DFT results

ZrWAlC in P-3m1 was studied in DFT (r2SCAN), where its cell volume per atom equals 15.1 A^3/atom.
Ga2BN2Sb in Cm was studied in DFT-PBEsol, where its cell volume per atom equals 15.1 A^3/atom.
Within MACE-MPA-0 (machine-learned potential), RuYNaH6 in F-43m is found to have a cell volume per atom of 9.6 A^3/atom.
Within DFT (r2SCAN), ScAcAgKSe4 in P2/m is found to have a cell volume per atom of 27.5 A^3/atom.
Within SevenNet-0 (machine-learned potential), SnAu2MgSr in I-4m2 is found to have a cell volume per atom of 24.9 A^3/atom.
PtN2O2 in R-3m was studied in r2SCAN+D3(BJ), where its cell volume per atom equals 13.6 A^3/atom.
AlGa6La in P4/mmm was studied in BEEF-vdW, where its cell volume per atom equals 20.9 A^3/atom.
InAl3Sb2As2 in Cm (-1.6% biaxial strain in the (010) plane) was studied in r2SCAN+D4, where its cell volume per atom equals 26.5 A^3/atom.
ordered Rb0.5Na0.5CaP in P4mm was studied in DFT-PBEsol, where its cell volume per atom equals 30.0 A^3/atom.
CaAlSi in I41md was studied in DFT-PBEsol, where its cell volume per atom equals 21.5 A^3/atom.
ScGaAl2N4 in P3m1 (-1% uniaxial strain along [0001]) was studied in DFT-PBEsol, where its cell volume per atom equals 11.5 A^3/atom.
Within PET-MAD-S 1.6 (machine-learned potential), Ca2Zn2In in Immm is found to have a cell volume per atom of 24.2 A^3/atom.